Calculated properties

[r2SCAN meta-GGA] cerium cobalt boride (CeCo3B2) (space group P6/mmm, #191), neutral vacancy on the cerium sublattice, vs. pure elements, 36 atoms/cell (remark: doubtful): energy of formation = 3.27 eV